Computed values

| crystal | symmetry | system | theory | remark | result |
|---|---|---|---|---|---|
| OH-terminated m-ZrO2(-111) (4.5 bridging OH nm⁻²) | - | surface O atom (bonded to Zr, and to Zr of the adsorbate; accepting an H bond from O; 0.3 Å above the adsorbate-free surface's top heavy atom) beside the adsorbed product of the step O-H* + ZrCp(NMe2)3 → O-Zr(C5H5)(NMe2)2* + HNMe2, adsorption density 0.75 nm⁻² | r2SCAN ΔSCF on r2SCAN+rVV10 geometries | its lab check passed, but had no case like this; the product may have lower forms | O 1s XPS peak position on a binding-energy scale zeroed at the adsorbate-free surface's vacuum level and calibrated with one measured line 534.21 eV; oxygen 1s core-electron binding energy shift (ΔCEBE) from the same level in the substrate -0.46 eV; initial-state contribution to the substrate-referenced oxygen 1s binding-energy shift -0.37 eV; screening component of the substrate-referenced oxygen 1s binding-energy shift -0.09 eV |
| N-containing SiO2 on Si(001) | - | Si dangling bond (backed by three Si, a model of the Pb1 centre) near the interface, at a depth of 0.6 Å in the Si from interface 2 | HSE06 | one site in one model; this method missed its lab check | isotropic part of the 29Si hyperfine tensor at the atom with the largest spin, charge state 0 -315.8 MHz |
| AlMe2Cl adsorbed on bare Si0.5Ge0.5(100), with buckled dimers (p(2×2)) | - | coverage 0.82 per nm², reacted: split into AlCH3Cl (on Ge and Si) and CH3 (on Si), 1 Al-C bond opened | r2SCAN+rVV10 | this method missed its lab check; one random arrangement of the alloy; counts from the monomer, though the vapour can be largely dimers; other products may be lower | reactive adsorption energy E_ads vs. gas-phase adsorbate (more negative = stronger binding) -2.41 eV |
| fluorine-functionalized amorphous Al2O3 at a coverage of 7.2 F/nm² | - | reaction Ru(tmm)(CO)3 → Ru(tmm)(CO)2* + CO (Ru(tmm)(CO)3 = tricarbonyl(trimethylenemethane)ruthenium), A = 1.11 nm² per cell | r2SCAN+rVV10 | not checked against measurements; one patch of a glass that a learned potential made; the slab has a lower form | reaction energy with the products still adsorbed, referenced to the separated reactants 0.23 eV; overall reaction energy, separated reactants to separated products 0.47 eV; E_des of the gaseous product 0.23 eV |
| HfO2 | P42/nmc | Ca-on-Hf substitution | HSE06 | the host's gap may be too narrow | E(0/-2) - E_VBM 1.38 eV; E_CBM - E(0/-2) 4.93 eV |
| single Cu adatom at a close-packed Cu(100) step with Ge occupying half of the edge sites in alternation | - | - | transition-state theory on r2SCAN+rVV10 | this method missed its lab check on barriers; the added element's arrangement is assumed; the prefactor is assumed, and may be tenfold off | rate constant k(25 °C) per path for descent of the step by the exchange mechanism 2.5e+07 s⁻¹; rate constant k(100 °C) per path for descent of the step by the exchange mechanism 2.7e+08 s⁻¹; rate constant k(250 °C) per path for descent of the step by the exchange mechanism 4.2e+09 s⁻¹; rate constant k(400 °C) per path for descent of the step by the exchange mechanism 1.9e+10 s⁻¹ |
| [B(H2PO4)(OH)2](aq) | - | trigonal planar, singlet, ligand bound by 1 phosphoryl O, protonated at phosphoryl O ×2; ligand, in any protonation state: phosphate | B3LYP-D4/C-PCM with no outer waters | - | bond length from B to the ligand's phosphoryl O 1.408 Å; r(B-OH) 1.357 Å |
| amorphous SiO2 with a surface OH density of 4.1 nm⁻² | - | band of the Si-O stretch of OH bonded to Si (mixed with the motion of the slab's own bonds; Si-O stretch of O bonded to Hf and Si; one mode per cell) at the reacting site before the step O-H* + (O)2HfCl2* → (O)3HfCl* + HCl (earlier: HfCl4 binds at O-H and loses Cl as HCl, then the grafted group loses Cl as HCl to another O-H), in-plane cell area of 1.5 nm² | PBEsol | not checked against measurements; one small patch, and a learned potential made the glass; rough, from few k-points | integrated IR absorption intensity per cell, summed over both in-plane polarisations 600 km/mol |
| amorphous InGaZnO4 quenched at 3 K/ps | - | Ga atom (bonded to 5 O; 2.60 Å from the defect) at interstitial H (charge -1; as a hydroxyl; nearest metals Ga at 2.6 Å, Ga at 2.6 Å, Zn at 3.1 Å, Zn at 3.1 Å and Zn at 3.2 Å) | HSE06 on r2SCAN geometries | such values missed their lab check; a learned potential made the glass; metals trap two of the electrons, and in HSE06 such forms are almost never as stable as charge +1; includes a lasting rearrangement of the glass | NQCC C_Q for Ga-71 29.0 MHz |
| two-atom system of uncharged Al and Ni in free space | - | lowest-energy state found, with respect to the isolated atoms | scalar-relativistic r2SCAN | not checked against measurements | potential energy of interaction with the atoms 1.1 Å apart 30.83 eV; potential energy of interaction with the atoms 1.2 Å apart 18.53 eV; potential energy of interaction with the atoms 1.3 Å apart 10.94 eV; potential energy of interaction with the atoms 1.4 Å apart 6.077 eV; potential energy of interaction with the atoms 1.5 Å apart 2.905 eV; potential energy of interaction with the atoms 1.6 Å apart 0.829 eV |
| TiSi | Pnma | H trapped at a vacancy of Ti | PBEsol on rescaled r2SCAN geometries | not checked against measurements | log₁₀ cv for 50% H trapping at 100 °C (cv in vacancies per host atom) -3.8; log₁₀ cv for 50% H trapping at 400 °C (cv in vacancies per host atom) -2.3; log₁₀ cv for 50% H trapping at 800 °C (cv in vacancies per host atom) -1.6 |
| splitting of a C6 chain into CCCC and C2 (all adsorbed) on the (211) face of iridium | - | chain-C6: a chain of bare carbon atoms | optB88-vdW//rev-vdW-DF2 | not checked against measurements | ΔrE for separately adsorbed species -0.79 eV |
| F-terminated Si(110) (one F per surface Si atom) | - | etch step (*Si)(*SiF)2SiF + H2O(g) → (*Si)(*SiF)SiF(OH) + *SiHF (H2O breaking the Si-Si chain bond), simulation cell of 1.25 nm² | r2SCAN+rVV10 | this method missed its lab check on barriers | energy barrier from the adsorbed reactants to the transition state 2.89 eV; barrier height relative to the separated reactants 2.46 eV; reverse activation barrier 2.69 eV |
| gas-phase reaction AlH2I → AlH2 + I | - | - | a collision-limit estimate on CCSD(T)//PBE0-D3(BJ) with Lindemann falloff | not checked against measurements | log10 of the upper-bound first-order rate constant (s⁻¹) at 300 °C under 100 Pa of N2 -19.8 |
| amorphous phase of In-Ga-Zn-O with 1:1:2 cation stoichiometry | - | Zn atom (bonded to 4 O; 3.92 Å from the defect) at interstitial H (charge -1; as a hydroxyl; nearest metals Zn at 2.3 Å, Zn at 2.4 Å, In at 2.5 Å, Zn at 2.8 Å and Zn at 3.1 Å) | r2SCAN | not checked against measurements; a learned potential made the glass; metals trap two of the electrons, and in HSE06 such forms are almost never as stable as charge +1; without the cell's charged background, about 0.2 eV higher per unit of positive charge; with the core hole its sign may differ | Zn 1s BE shift (initial state only) vs. mean Zn BE of the defect-free film -0.11 eV; initial-state zinc 1s core-electron binding energy minus that of the same atom without the defect -0.36 eV |
| antipolar orthorhombic (Pbca) ZrO2 doped with 6.25 cat.% Ge | - | epitaxially strained to the (111) plane of the polar phase at -1% biaxial strain, in its own lowest-energy orientation, single Zr30Ge2O64 SQS | r2SCAN+rVV10 | not checked against measurements | short lattice constant of the pseudocubic cell 5.014 Å; intermediate pseudocubic lattice parameter 5.053 Å; largest pseudocubic lattice parameter 5.238 Å |